Within PBEsol, the band of the Si-O stretch of OH bonded to Si (one mode per cell) at the reacting site after the step O-SiMe3* + InMe3 → O-InMe2* + SiMe4 (earlier: SiMe3(NMe2) binds at O-H and loses NMe2 as HNMe2) on α-cristobalite SiO2(101) surface with 4.9 single silanol groups per nm² (A_cell = 1.6 nm²) (remark: not checked against measurements; another conformer than in r2SCAN+rVV10; the product may have lower forms) is found to have an IR intensity per cell from the dynamic dipole normal to the surface of 29 km/mol.

A surface O atom (bonded to H and 3 Zn; donating an H bond to O; 1.7 Å below the adsorbate-free surface's top heavy atom) beside the adsorbed product of the step O-H* + TiCl4 → O-TiCl3* + HCl on hydroxylated wurtzite ZnO(10-10), with 3.0 terminal OH, 3.0 bridging OH and 3.0 H2O per nm² of surface (surface coverage 0.75 nm⁻²) was studied in r²SCAN ΔSCF on r²SCAN+rVV10 geometries (remark: its lab check passed, but had no case like this; the product may have lower forms), where its binding energy Eb of the oxygen 1s level with respect to the vacuum level of the surface without adsorbates (calibrated to one measured line) equals 536.86 eV, its ΔBE(O 1s) vs. the substrate peak equals 1.91 eV, its initial-state term of ΔEB(O 1s) relative to the substrate line equals 1.08 eV and its final-state relaxation term in BE(O 1s) − BE(substrate O 1s) equals 0.83 eV.